DFT results

| Formula | Symmetry | Case | Method | Remark | Ea for diffusion, equilibrium cv, vs. bulk Ti [eV] |
|---|---|---|---|---|---|
| tetragonal CNTi2 | #141 | V_{Ti}-mediated W_{Ti} diffusion, an ordered alloy | optB86b-vdW on r2SCAN geometries | the same calculation in r2SCAN missed its lab check; diffusion in real samples may be far faster | 10.15 |